When the gas-phase reaction AlMe3(CO) → AlMe3 + CO is calculated with PBE0-D3(BJ) (remark: this method missed its lab check), the DH_298 (bond dissociation enthalpy) is 36.0 kJ mol⁻¹ and the ΔS of reaction at T = 298 K and p = 1 bar is 142 J/(mol K). When the gas-phase reaction Ir(allyl)(CO)3 → Ir(allyl)(CO)2 + CO is calculated with ωB97M(2)//PBE0-D3(BJ) (remark: not checked against measurements), the DH_298 (bond dissociation enthalpy) is 76.0 kJ mol⁻¹. When the gas-phase reaction Al(OH)2 → Al(OH) + OH is calculated with PBE0-D3(BJ) (remark: not checked against measurements), the DH_298 (bond dissociation enthalpy) is 331.0 kJ mol⁻¹ and the ΔS of reaction at T = 298 K and p = 1 bar is 138 J/(mol K). When the gas-phase reaction ZrCpH3 → ZrCpH2 + H is calculated with PBE0-D3(BJ) (remark: not checked against measurements), the DH_298 (bond dissociation enthalpy) is 293.9 kJ mol⁻¹ and the ΔS of reaction at T = 298 K and p = 1 bar is 110 J/(mol K). We ran CCSD(T)//PBE0-D3(BJ) on the gas-phase reaction Mg(OtBu)2 → Mg(OtBu) + OtBu (remark: not checked against measurements) and found that its DH_298 (bond dissociation enthalpy) is 409.6 kJ mol⁻¹. When the gas-phase reaction Ti(NCO)4 → Ti(NCO)3 + NCO is calculated with ωB97M-V//PBE0-D3(BJ) (remark: not checked against measurements; unsure, as CCSD(T) disagrees), the DH_298 (bond dissociation enthalpy) is 377.0 kJ mol⁻¹, the ΔG (298 K, 1 bar) is 323 kJ mol⁻¹, the ΔG (500 K, 1 bar) is 284 kJ mol⁻¹ and the ΔG (700 K, 1 bar) is 246 kJ mol⁻¹. When the gas-phase reaction SnMe3(NHMe) → SnMe3 + NHMe is calculated with ωB97M(2)//PBE0-D3(BJ) (remark: not checked against measurements), the DH_298 (bond dissociation enthalpy) is 296.9 kJ mol⁻¹. We ran ωB97M(2)//PBE0-D3(BJ) on the gas-phase reaction Co(C2Me2)(CO)2(NO) → Co(C2Me2)(CO)(NO) + CO (C2Me2: 2-butyne) (remark: this method missed its lab check; the functionals disagree widely) and found that its DH_298 (bond dissociation enthalpy) is 120.3 kJ mol⁻¹. We ran CCSD(T)//PBE0-D3(BJ) on the gas-phase reaction PFCl2 → PCl2 + F and found that its DH_298 (bond dissociation enthalpy) is 481.9 kJ mol⁻¹. We ran ωB97M(2)//PBE0-D3(BJ) on the gas-phase reaction W(vinyl)Cl5 → WCl5 + vinyl (remark: not checked against measurements; spin-orbit coupling is treated only roughly) and found that its DH_298 (bond dissociation enthalpy) is 141.0 kJ mol⁻¹. We ran ωB97M-V//PBE0-D3(BJ) on the gas-phase reaction Cr(dmamp)3 → Cr(dmamp)2 + dmamp (dmamp: 1-dimethylamino-2-methyl-2-propoxo) (remark: not checked against measurements) and found that its DH_298 (bond dissociation enthalpy) is 297.0 kJ mol⁻¹, its ΔG (298 K, 1 bar) is 219 kJ mol⁻¹, its ΔG (500 K, 1 bar) is 167 kJ mol⁻¹ and its ΔG (700 K, 1 bar) is 116 kJ mol⁻¹. When the gas-phase reaction Ti(NMe2)4(AsH3) → Ti(NMe2)4 + AsH3 is calculated with CCSD(T)//PBE0-D3(BJ) (remark: not checked against measurements; a ligand is only loosely held), the DH_298 (bond dissociation enthalpy) is 13.8 kJ mol⁻¹.